Calculated properties

Vashishta (force field) gives 3C-silicon carbide an E − E(R3m) of -10.21 meV/atom.